GaAlSb2 [Cm]
functional: PET-MAD-S 1.6 (machine-learned potential)
Debye temperature from elastic constants: 263.7 K

Zn4SSe2Te [No. 156]
functional: PBEsol
Debye temperature from elastic constants: 268.7 K

Mg2Cd2Se3Te [Cm]
functional: PBE
Debye temperature from elastic constants: 196.9 K

ZrAlC2 [No. 123]
functional: PBE
Debye temperature from elastic constants: 665.7 K